a free-standing (-111) slab of monoclinic (P21/c) ZrO2 with 6 cation layers (with 2 H2O taken up on each face, doped with 2 N for O and 1 O vacancy per 44 Å² cell, dopants in the outermost cation layer) was studied in LDA on r2SCAN+rVV10 geometries (remark: not checked against measurements), where its E_sol (NH3 in, H2O out) equals 1.251 eV per N. a free-standing (001) film of 6 cation layers cut from antipolar orthorhombic (Pbca) Hf0.5Zr0.5O2 (indexed on a 10.0 × 5.2 × 5.1 Å cell, Hf and Zr in alternate planes, bare, doped with 2 N for O and 1 O vacancy per 53 Å² cell, dopants in the outermost cation layer) was studied in r2SCAN on r2SCAN+rVV10 geometries (remark: not checked against measurements; includes a lasting rearrangement of the host), where its E_sol (NH3 in, H2O out) equals 2.532 eV per N and its vacuum-level offset of the doped film minus that of the undoped film (dopant-side face relative to the opposite face) equals 0.29 eV.